PET-MAD-S 1.6 (machine-learned potential) predicts that ZnIr2Pd5 in Imma, #74 has a volume per atom of 14.4 Å³/atom. DFT (PBEsol) gives BaSrH2Br4 in Pm, #6 an E_form of -1.75 eV per atom. DFT (LDA) predicts that Hf2Pd9Bi in P4/mmm, #123 has a D(E) averaged from about 0.4 eV below to about 0.4 eV above E_F of 0.327 states/eV per atom. hybrid DFT (HSE06) predicts that a Bi substitutional on Mo (next to 6 Se) in a sheet of NbMo2Se4Te2 (1 in 6) (remark: doubtful: it includes the strain energy of another functional's geometry) has a substitutional energy of 3.44 eV. DFT (r2SCAN) gives a neutral native Pt interstitial in BaPt2Al2 in P4/nmm, #129 (30-atom cell) a maximum host-atom displacement Δr_max of 0.605 Å. r2SCAN+D3(BJ)-ATM gives the (0001) Zr3In surface in P6_3/mmc, #194 (10.3 Å film) a D(E) averaged from about 0.2 eV below to about 0.2 eV above E_F of 1.427 states/eV per atom. PBEsol+D3 gives KCdFBr2 in P2_1/m, #11 a conduction-band effective mass of 0.41 mₑ. HISS gives RbKC2 in Pnma, #62 a calculated bandgap of 5.64 eV.